Formula & Symmetry & Method & Result \\
\hline
Ba5AlI5 & C2/m & r2SCAN+rVV10 & Ba–Al nearest-neighbor distance 3.31 Å; Ba–I nearest-neighbor distance 3.50 Å \\
InRh$_3$Sc$_2$ & P4/mmm & r2SCAN meta-GGA & Sc–Rh nearest-neighbor distance 2.76 Å; Rh–In nearest-neighbor distance 2.79 Å \\
NpBaS$_3$ & Pnma & r2SCAN+rVV10 & Np–S nearest-neighbor distance 2.66 Å; Ba–S nearest-neighbor distance 3.15 Å \\
Zn$_4$Ag$_3$MgLa$_2$ & P$\bar{4}$m2 & r2SCAN meta-GGA & Ag–Zn nearest-neighbor distance 2.62 Å; Mg–Zn nearest-neighbor distance 2.73 Å; La–Ag nearest-neighbor distance 3.26 Å \\
GaRuSr$_2$N & P4/mmm & r2SCAN meta-GGA & Ru–N nearest-neighbor distance 1.90 Å; Sr–N nearest-neighbor distance 2.69 Å; Sr–Ga nearest-neighbor distance 3.29 Å \\
FeMnO$_4$ & P2/c & r2SCAN+U & Fe–O nearest-neighbor distance 1.89 Å; Mn–O nearest-neighbor distance 1.89 Å \\
Cu$_2$Pd$_3$Cr & Cmmm & r2SCAN meta-GGA & Pd–Cu nearest-neighbor distance 2.61 Å; Cr–Pd nearest-neighbor distance 2.64 Å \\
CeLi$_2$KSb$_2$ & P$\bar{3}$m1 & r2SCAN+rVV10 & Li–Sb nearest-neighbor distance 2.75 Å; Ce–Sb nearest-neighbor distance 3.30 Å; K–Li nearest-neighbor distance 3.55 Å \\